Computed values

Calculations on Zr3SiP (Cmcm) with HISS yield a calculated electronic band gap of 0.00 eV.

With DFT (LDA), we obtain for IrGa2 (C2/m) a calculated electronic band gap of 0.00 eV.

With DFT-HSE06, we obtain for Ta4Mo3Ir (Pmmm) ((001) plane strained biaxially by +2.4%) a calculated electronic band gap of 0.00 eV.

Calculations on HfMoS2Te2 (P-6m2) with BEEF-vdW yield a calculated electronic band gap of 0.00 eV.

With DD-RSH-CAM, we obtain for GaVO4 (gallium orthovanadate) (Cmmm) a calculated electronic band gap of 2.45 eV.

With DFT-HSE06, we obtain for Si2H2Cl4 (P2_1/c) (4 GPa) a calculated electronic band gap of 5.47 eV.

Calculations on MgV2O5 (Cmcm) (sheared by +3.38% between the [001] and [100] axes) with DFT-HSE06 yield a calculated electronic band gap of 3.45 eV.

With rev-vdW-DF2, we obtain for Sc3AlN4 (P2/m) a calculated electronic band gap of 0.26 eV.

With MS-B86bl, we obtain for Li2Ta2Se3S (P3m1) a calculated electronic band gap of 0.78 eV.

With DFT-HSE06, we obtain for Ni4CoAl5 (P4/mmm) a calculated electronic band gap of 0.00 eV.

With SG4, we obtain for La2AsBi (P4/mmm) a calculated electronic band gap of 0.00 eV.

Calculations on In5Ga3Se7S (P3m1) ((0001) plane strained biaxially by +1.6%) with evGW@r2SCAN yield a calculated electronic band gap of 1.37 eV.

Calculations on ZrN2O6F2 (P-3m1) with vdW-DF3-opt2 yield a calculated electronic band gap of 2.36 eV.

With BLYP, we obtain for WO3 (tungstia) (P4/nmm) (sheared by +4.5% between the [100] and [001] axes) a calculated electronic band gap of 0.70 eV. In the lab, unstrained WO3 (phase not stated) shows a band gap of 2.7 eV (indirect, approximate).

With DFT-HSE06, we obtain for LuAgPb (P6_3mc) a calculated electronic band gap of 0.00 eV.

Calculations on BaSbAs2 (C2/m) (2 GPa) with WC yield a calculated electronic band gap of 0.00 eV.

With DFT-PBEsol, we obtain for Cd7In3O2 (Cmmm) a calculated electronic band gap of 0.00 eV.

Calculations on URu3B2 (P6/mmm) with PBEsol+SOC yield a calculated electronic band gap of 0.00 eV.

With MGGAC, we obtain for InAlS2 (C2/c) (on the lattice of InAlSe2) a calculated electronic band gap of 1.08 eV.

With DFT-HSE06, we obtain for RhSnTe (P2_1/c) (0.5 GPa) a calculated electronic band gap of 0.55 eV.

With DFT-PBEsol, we obtain for Nb3CoNi2Si3 (P3m1) (with the lattice vectors of Hf3CoNi2Si3) a calculated electronic band gap of 0.00 eV.

With DFT (LDA), we obtain for CoCu3 (Pm-3m) (↑↑↓↓) a calculated electronic band gap of 0.00 eV.

With DFT-PBEsol, we obtain for CdMg3O4 (R-3m) a calculated electronic band gap of 2.29 eV.

With DFT-HSE06, we obtain for Ba3La6CoCu2 (P-31m) (P-31m chemical order, 67% hetero-pairs) a calculated electronic band gap of 0.00 eV.

With DFT-HSE06, we obtain for AgPSe (Pnma) ((001) plane strained biaxially by +1.6%) a calculated electronic band gap of 0.00 eV.

With r2SCANh, we obtain for La2ScInO6 (P2_1/c) (6 GPa) a calculated electronic band gap of 5.47 eV.

With AM05, we obtain for Mn4FeRu3Ni4Ga4 (P-43m) (uniaxial strain ε = +1.5% along [111]) a calculated electronic band gap of 0.00 eV.

With GW (G₀W₀@r2SCAN), we obtain for CdTeMoO6 (P2_12_12) a calculated electronic band gap of 4.81 eV. In experiments on CdTeMoO6 (tetragonal, P-421m), the band gap is 3.59 eV.

With LAK, we obtain for KSrAs (P4/nmm) (with the lattice vectors of KSrSb) a calculated electronic band gap of 1.03 eV.

With DFT-PBEsol, we obtain for SiSn (P63mc) (remark: doubtful: the gap is so narrow that the bands may be crossed or inverted) a calculated electronic band gap of 0.13 eV.

Calculations on Ba2Sr2SiGeS8 (Pm) with ωB97X yield a calculated electronic band gap of 8.47 eV.

Calculations on PtCu2Al4 (C2/m) (with the lattice vectors of CoCu2Al4) with DFT-HSE06 yield a calculated electronic band gap of 0.00 eV.